Computed values

At the HSE06 level, trigonal CaS₃Sn₂ (P-3m1, no. 164) shows a computed smallest direct gap of 0.980 eV and a 50th-percentile optical transition energy of 4.013 eV. According to HSE06, monoclinic BiLi₃O₄ (P2/c, no. 13) has a computed smallest direct gap of 3.431 eV and a hole effective mass mh* harmonically averaged over directions of 1.359 m₀.